First-principles data

formula; symmetry; theory; atomic volume [A^3/atom]
AlBr2I; C2/m, no. 12; vdW-DF; 32.7